Simulation summary

Experimentally, AlN (P63mc) has a thermal conductivity of 170 W/(m K) (manufacturer's data). r2SCAN gives AlN [F-43m] a mean lattice thermal conductivity at 300 K of 308.8 W/(m K) and a mean lattice thermal conductivity at 300 K with a single isotope of each element of 309.3 W/(m K). PET-MAD-S 1.6 (machine-learned potential) predicts that KAs4O6I [P6/mmm] has a mean lattice thermal conductivity at 300 K of 3.601 W/(m K), a lattice thermal conductivity across the c axis at 300 K of 5.178 W/(m K), a lattice thermal conductivity along the c axis at 300 K of 0.447 W/(m K) and a mean lattice thermal conductivity at 300 K with a single isotope of each element of 3.603 W/(m K).